Simulation summary

- rhombohedral Ba2Mg3Al (No. 166), Pb substitutional on Al (Pb_Al), 1 in 4: WC density of states within about 0.4 eV of the Fermi energy 0.803 states/eV per atom
- tetragonal LaPd6Bi (No. 123), Au substitutional on Pd (Au_Pd) (next to 4 La and 8 Pd), 1 in 24: HSE06 density of states within about 0.4 eV of the Fermi energy 0.289 states/eV per atom
- orthorhombic Zr5TiZn6 (No. 65): HSE06 density of states within about 0.4 eV of the Fermi energy 0.328 states/eV per atom
- tetragonal WPd3 (No. 139), Li substitutional on Pd (Li_Pd) (site 2 of 2), 3.7% Li: rMS-RPBEl density of states within about 0.4 eV of the Fermi energy 0.640 states/eV per atom
- La4RhO7 (C2/m): HISS density of states within about 0.4 eV of the Fermi energy 0.062 states/eV per atom
- tetragonal PtNi5Al6 (No. 123), neutral Ni antisite on the Pt site (Ni_Pt), 48-atom cell: vdW-DF-cx density of states within about 0.4 eV of the Fermi energy 0.416 states/eV per atom
- monoclinic Ge3SiC4 (No. 6), neutral C monovacancy (V_C) (site 1 of 4), 32-atom cell: optB88-vdW density of states within about 0.4 eV of the Fermi energy 0.278 states/eV per atom
- CuAl2O4 spinel: TASK density of states within about 0.4 eV of the Fermi energy 0.430 states/eV per atom, spin polarisation in the vicinity of the Fermi level -98.05 %, maximum site-projected spin moment 0.676 μB